First-principles data

GGA-PBEsol run on ScY₂AlGaN₅ (Cm) finished: formation energy = -1.3 eV atom⁻¹
DD-PBE0 run on NbV₃O₁₀ (P1) finished: calculated minimum direct band gap = 2.950 eV
GGA-PBEsol run on Ge2SnTe4 (C2/m) finished: formation energy = -0.1 eV atom⁻¹
PET-OMat-S (machine-learned potential) run on DyRuNi (Imma), -3.6% biaxial strain in (100), no Poisson relaxation finished: strain energy per atom = 42.86 meV/atom, avg. in-plane stress (+ = tension) = -12.80 GPa